Within MACE-MPA-0 (machine-learned potential), CuPdSn4 (space group P4/mmm) is found to have an average volume per atom of 24 Å³ per atom.